Crystal & System & Theory & Remark & Result \\
\hline
Rh(Me-amd)(CO)2 + SiH2Cl2 → RhH(Me-amd)(SiHCl2)(CO)2 (oxidative addition, gas phase) & Me-amd: N,N'-dimethylacetamidinate & transition-state theory with Eckart tunneling on PW6B95-D3(BJ)//ωB97X-D3(BJ) & the same calculation in ωB97M-V missed its lab check on rates; may be far slower at low pressure & log₁₀ of the second-order rate constant (cm³ molecule⁻¹ s⁻¹) in the infinite-pressure limit at 100 °C -20.7; log₁₀ of the second-order rate constant (cm³ molecule⁻¹ s⁻¹) in the infinite-pressure limit at 200 °C -19.6; log₁₀ of the second-order rate constant (cm³ molecule⁻¹ s⁻¹) in the infinite-pressure limit at 300 °C -18.9; log₁₀ of the second-order rate constant (cm³ molecule⁻¹ s⁻¹) in the infinite-pressure limit at 400 °C -18.3 \\
interface-adjacent H interstitial in the Si3N4/GaN(1-100) heterostructure & d = 3.4 Å from interface 2 into a-Si3N4, bonding: 1 N (q = +1), 1 Si (q = -1) & HSE & one site in one model; the H stays a proton, with its electrons on the stack's own atoms & spin-only total magnetic moment of the supercell, charge state 0 1 μ_B; shortest bond length of the H atom, to N, charge state 0 1.041 Å; atomic charge of H in the intrinsic atomic orbital basis, charge state 0 0.23 e; largest Hirshfeld-projected spin on any one atom, an Si atom, charge state 0 0.46 μ_B \\
m-hafnium oxide & pair made of a Ba-on-Hf substitution and a Ta-on-Hf substitution, -2 charge state, S = 1/2, symmetry close to C1 & DD-PBE0 on HSE06 geometries & - & total net spin on barium atoms 0.00 electrons; total net spin on hafnium atoms 0.08 electrons; total net spin on oxygen atoms 0.26 electrons; total net spin on tantalum atoms 0.66 electrons \\
monoclinic arsenic triselenide & Bi-on-Se substitution, 4e site, 2-fold As coordination, ⟨d⟩ = 2.45 Å & HSE & - & nearest-neighbor Bi-Se distance (charge state +3) 2.79 Å; displacement of Bi from the lattice site in charge state +3 1.04 Å; nearest-neighbor Bi-As distance (charge state +1) 2.82 Å; displacement of Bi from the lattice site in charge state +1 0.69 Å; nearest-neighbor Bi-As distance (charge state 0) 2.76 Å; displacement of Bi from the lattice site in charge state 0 0.41 Å \\